Computed values

formula; symmetry; method; result
ScZrRu2; Fm-3m; r2SCAN meta-GGA; "electron occupation of the 3d subshell per scandium atom 1.8; mean energy of the filled scandium 3d states measured from the Fermi level -1.96 eV; electron occupation of the 4d subshell per zirconium atom 2.9; mean energy of the filled zirconium 4d states measured from the Fermi level -2.33 eV; electron occupation of the 4d subshell per ruthenium atom 7.5; mean energy of the filled ruthenium 4d states measured from the Fermi level -2.00 eV"
PuPt2GeH; Cmcm; r2SCAN meta-GGA; "electron occupation of the 4s subshell per germanium atom 1.3; mean energy of the filled germanium 4s states measured from the Fermi level -9.64 eV; electron occupation of the 4p subshell per germanium atom 2.8; mean energy of the filled germanium 4p states measured from the Fermi level -4.25 eV; electron occupation of the 1s subshell per hydrogen atom 1.0; mean energy of the filled hydrogen 1s states measured from the Fermi level -7.19 eV"
Sc5Pt6Al; Immm; r2SCAN meta-GGA; "electron occupation of the 3d subshell per scandium atom 1.8; mean energy of the filled scandium 3d states measured from the Fermi level -3.16 eV; electron occupation of the 5d subshell per platinum atom 9.0; mean energy of the filled platinum 5d states measured from the Fermi level -3.85 eV; electron occupation of the 3p subshell per aluminum atom 2.4; mean energy of the filled aluminum 3p states measured from the Fermi level -4.12 eV"
Y2Sc2Si2N; I4/mmm; r2SCAN meta-GGA; "electron occupation of the 2p subshell per nitrogen atom 4.2; mean energy of the filled nitrogen 2p states measured from the Fermi level -4.36 eV"
La4IrS3; Cmmm; r2SCAN+rVV10; "electron occupation of the 5d subshell per lanthanum atom 2.0; mean energy of the filled lanthanum 5d states measured from the Fermi level -3.04 eV; electron occupation of the 4f subshell per lanthanum atom 0.2; mean energy of the filled lanthanum 4f states measured from the Fermi level -2.59 eV; electron occupation of the 5d subshell per iridium atom 8.0; mean energy of the filled iridium 5d states measured from the Fermi level -2.57 eV"
CsNi(CN)2Br; I4/mmm; r2SCAN meta-GGA; "electron occupation of the 5p subshell per cesium atom 6.0; Cs 5p-band center vs. VBM (occupied states) -7.62 eV; electron occupation of the 3d subshell per nickel atom 8.5; Ni 3d-band center vs. VBM (occupied states) -2.14 eV; electron occupation of the 2p subshell per carbon atom 2.5; C 2p-band center vs. VBM (occupied states) -4.59 eV"
In2WO6; P212121; r2SCAN meta-GGA; "electron occupation of the 5s subshell per indium atom 0.5; In 5s-band center vs. VBM (occupied states) -4.81 eV; electron occupation of the 5p subshell per indium atom 0.6; In 5p-band center vs. VBM (occupied states) -3.27 eV; electron occupation of the 5d subshell per tungsten atom 3.0; W 5d-band center vs. VBM (occupied states) -4.07 eV"
Y4Pt3Zn; Pmm2; r2SCAN meta-GGA; "electron occupation of the 4d subshell per yttrium atom 2.1; mean energy of the filled yttrium 4d states measured from the Fermi level -2.42 eV; electron occupation of the 5d subshell per platinum atom 9.0; mean energy of the filled platinum 5d states measured from the Fermi level -3.48 eV; electron occupation of the 3d subshell per zinc atom 9.9; mean energy of the filled zinc 3d states measured from the Fermi level -7.44 eV"